According to HSE06+D3(BJ), GaIn<sub>3</sub>Se<sub>2</sub>S<sub>2</sub> [P3m1] has a computed maximum gap around the Fermi energy of 1.414 eV and a computed energy separation between the highest filled and lowest empty states of 1.414 eV.
At the rVV10 level, an isolated sheet of ZrHf<sub>3</sub>SeTe<sub>7</sub> [Cm] (1 layer) shows a vacuum work function of 4.84 eV.
At the PBEsol level, a (110) slab of inverse Heusler GaFeMn<sub>2</sub> [F-43m] (8.0 Å film) (remark: doubtful) shows a computed energy gap of 0.00 eV.
At the r2SCAN level, IrV<sub>7</sub> [I4/mmm] shows a density of electronic states g(E) within roughly 0.4 eV on either side of the Fermi level of 0.961 states/eV per atom.